DFT results

We ran r²SCAN with HSE06 band edges on GdSi on Si(110), with segregated Ti (remark: this method failed its lab check; 4f levels left out) and found that its electron barrier is 0.30 eV and its hole barrier is 0.82 eV.